First-principles data

r2SCAN+rVV10 shifted to the HSE06 gap gives GaBr2F (Pnna) a lowest photon energy with direct absorption coefficient α_dir ≥ 1 μm⁻¹ of 4.54 eV, a theoretical absorption threshold measured from the band-gap energy of 0.16 eV, a lowest photon energy with direct absorption coefficient α_dir ≥ 10 μm⁻¹ of 5.37 eV, an α at 589 nm (direct transitions only) of 0.00 per μm and a limiting efficiency of a 0.5-micrometre-thick solar cell based on the direct absorption spectrum of 0.0 %.

r2SCAN+rVV10 shifted to the HSE06 gap gives Er2TbCs3Se6 (C2/m) (remark: 4f levels left out) a lowest photon energy with direct absorption coefficient α_dir ≥ 1 μm⁻¹ of 3.35 eV, a theoretical absorption threshold measured from the band-gap energy of 0.78 eV, a lowest photon energy with direct absorption coefficient α_dir ≥ 10 μm⁻¹ of 3.43 eV, an α at 589 nm (direct transitions only) of 0.00 per μm and a limiting efficiency of a 0.5-micrometre-thick solar cell based on the direct absorption spectrum of 1.5 %.

r2SCAN+rVV10 shifted to the HSE06 gap gives C10H10N4O2S2 (P-1) a lowest photon energy with direct absorption coefficient α_dir ≥ 1 μm⁻¹ of 4.13 eV, a theoretical absorption threshold measured from the band-gap energy of 0.18 eV, a lowest photon energy with direct absorption coefficient α_dir ≥ 10 μm⁻¹ of 4.74 eV, an α at 589 nm (direct transitions only) of 0.00 per μm and a limiting efficiency of a 0.5-micrometre-thick solar cell based on the direct absorption spectrum of 0.0 %.

r2SCAN+rVV10 shifted to the HSE06 gap predicts that C9H5BrO2 (P21) has a lowest photon energy with direct absorption coefficient α_dir ≥ 1 μm⁻¹ of 4.05 eV, a theoretical absorption threshold measured from the band-gap energy of 0.07 eV, a lowest photon energy with direct absorption coefficient α_dir ≥ 10 μm⁻¹ of 4.08 eV, an α at 589 nm (direct transitions only) of 0.00 per μm and a limiting efficiency of a 0.5-micrometre-thick solar cell based on the direct absorption spectrum of 0.0 %.

r2SCAN+U+rVV10 shifted to the HSE06 gap gives FeHgBrF4 (C2/m) a lowest photon energy with direct absorption coefficient α_dir ≥ 1 μm⁻¹ of 3.10 eV, a theoretical absorption threshold measured from the band-gap energy of 0.04 eV, a lowest photon energy with direct absorption coefficient α_dir ≥ 10 μm⁻¹ of 4.35 eV, an α at 589 nm (direct transitions only) of 0.00 per μm and a limiting efficiency of a 0.5-micrometre-thick solar cell based on the direct absorption spectrum of 3.0 %.

r2SCAN shifted to the HSE06 gap predicts that FrIF4 (I4/mcm) has a lowest photon energy with direct absorption coefficient α_dir ≥ 1 μm⁻¹ of 5.04 eV, a theoretical absorption threshold measured from the band-gap energy of 0.44 eV, a lowest photon energy with direct absorption coefficient α_dir ≥ 10 μm⁻¹ of 6.55 eV, an α at 589 nm (direct transitions only) of 0.00 per μm and a limiting efficiency of a 0.5-micrometre-thick solar cell based on the direct absorption spectrum of 0.0 %.

r2SCAN shifted to the HSE06 gap predicts that ZrNpSrO6 (P-31c) has a lowest photon energy with direct absorption coefficient α_dir ≥ 1 μm⁻¹ of 4.06 eV, a theoretical absorption threshold measured from the band-gap energy of 0.18 eV, a lowest photon energy with direct absorption coefficient α_dir ≥ 10 μm⁻¹ of 5.06 eV, an α at 589 nm (direct transitions only) of 0.00 per μm and a limiting efficiency of a 0.5-micrometre-thick solar cell based on the direct absorption spectrum of 0.0 %.

r2SCAN+rVV10 shifted to the HSE06 gap gives C11H18Cl2N4OZn (P-1) a lowest photon energy with direct absorption coefficient α_dir ≥ 1 μm⁻¹ of 5.65 eV, a theoretical absorption threshold measured from the band-gap energy of 0.08 eV, a lowest photon energy with direct absorption coefficient α_dir ≥ 10 μm⁻¹ of 5.79 eV, an α at 589 nm (direct transitions only) of 0.00 per μm and a limiting efficiency of a 0.5-micrometre-thick solar cell based on the direct absorption spectrum of 0.0 %.